First-principles data

crystal; symmetry; theory; remark; result; observed
Cs2S; Pnma; r²SCAN+rVV10; -; formation energy -1.28 eV/atom; formation enthalpy = -87 kcal/mol (298 K)
KHg2-type Al₂Sr; -; DFT (PBE); -; volume 25.2 Å³/atom; -
Si: silicon with 1 H added and 2 Si removed, in charge state −1, structure dafea8; -; our DFT code (PBEsol); -; energy from the start -0.55 eV; -
S₄TaZr; P2/m; r²SCAN+rVV10; -; volume 20.9 Å³/atom; -
hexagonal Y2O2S; P-3m1; r2SCAN meta-GGA; -; "density 4.89 g/cm³; energy above competing phases -105 meV/atom; cohesive energy 6.89 eV/atom"; density = 4.86 g/cm³ (trigonal, 293 K)
AlN, doped with 10^16.7 cm⁻³ Mg, grown at 1400 °C with anion share 0.9 and 10^−2 bar of hydrogen, annealed at 800 °C; -; VASP (PBEsol); hydrogen from H2 or its compound with the anion, whichever gives it the lower chemical potential; acceptor level 0.253 eV; -
Li₂S₃Si; Cmc2₁; r2SCAN meta-GGA; -; calculated least direct gap 3.68 eV; -
GaP, doped with 10^18.25 cm⁻³ C, grown at 850 °C with anion share 0.7; -; VASP (PBEsol); -; "log10 of the holes per cm³ 18.15; acceptor level 0.0392 eV; log10 of the compensating charge per cm³ 14.01; supersaturation 1.13 eV"; -
CsLiY2O4; R-3m; r2SCAN meta-GGA; -; formation energy -2.96 eV/atom; -
rhombohedral samarium aluminate; -; HSE06 hybrid DFT; 4f levels left out; calculated least direct gap 6.24 eV; -
InAlF6; R-3; r²SCAN+rVV10; -; volume 11.9 Å³/atom; -
Ba2Rh3Ir; R-3m; DFT (PBEsol); -; "density 10.99 g/cm³; states at Fermi level 1.34 per eV per atom"; -